Computed values

MACE-MPA-0 (machine-learned potential) run on InAl4PAs4 [R3m, No. 160] finished: C44 = 26.62 GPa, Poisson's ratio (Voigt–Reuss–Hill average) = 0.318, Vickers hardness (empirical model) = 4.762 GPa, aggregate compressional wave velocity V_P = 5.539 km/s, speed of sound (shear waves, polycrystal) = 2.860 km/s, θ_D from the mean sound velocity = 331.3 K
PET-OMAD-S+D3(BJ) (machine-learned potential) run on Hg2GeSiP4 [I-4, No. 82] finished: C44 = 49.18 GPa, Poisson's ratio (Voigt–Reuss–Hill average) = 0.312, aggregate compressional wave velocity V_P = 4.665 km/s, speed of sound (shear waves, polycrystal) = 2.438 km/s, θ_D from the mean sound velocity = 295.0 K
PBEsol run on Heusler LuNi2Sn finished: C44 = 54.55 GPa, Poisson's ratio (Voigt–Reuss–Hill average) = 0.342, aggregate compressional wave velocity V_P = 4.269 km/s, speed of sound (shear waves, polycrystal) = 2.093 km/s, θ_D from the mean sound velocity = 279.6 K
PET-MAD-S 1.6+D3(BJ) (machine-learned potential) run on Ba4SbTe2I [I4/mmm] finished: C44 = 10.71 GPa, Poisson's ratio (Voigt–Reuss–Hill average) = 0.250, aggregate compressional wave velocity V_P = 3.183 km/s, speed of sound (shear waves, polycrystal) = 1.838 km/s, θ_D from the mean sound velocity = 172.8 K
PET-OMAD-S (machine-learned potential) run on In2AlP2As [P3m1, No. 156] finished: C44 = 26.33 GPa, Poisson's ratio (Voigt–Reuss–Hill average) = 0.298, Vickers hardness (empirical model) = 4.600 GPa, aggregate compressional wave velocity V_P = 4.888 km/s, speed of sound (shear waves, polycrystal) = 2.620 km/s, θ_D from the mean sound velocity = 299.8 K
PET-OMat-S (machine-learned potential) run on TaPt2Al3 [P4/mmm, No. 123] finished: C44 = 80.64 GPa, Poisson's ratio (Voigt–Reuss–Hill average) = 0.386, aggregate compressional wave velocity V_P = 4.395 km/s, speed of sound (shear waves, polycrystal) = 1.897 km/s, θ_D from the mean sound velocity = 256.4 K
PBEsol run on MgHg5S3Te3 [P3m1] finished: C44 = 10.49 GPa, Poisson's ratio (Voigt–Reuss–Hill average) = 0.379, aggregate compressional wave velocity V_P = 2.998 km/s, speed of sound (shear waves, polycrystal) = 1.323 km/s, θ_D from the mean sound velocity = 143.8 K
SevenNet-l3i5 (machine-learned potential) run on ZrTi4Co [P4/mmm] finished: C44 = 22.37 GPa, Poisson's ratio (Voigt–Reuss–Hill average) = 0.418, aggregate compressional wave velocity V_P = 5.479 km/s, speed of sound (shear waves, polycrystal) = 2.058 km/s, θ_D from the mean sound velocity = 268.8 K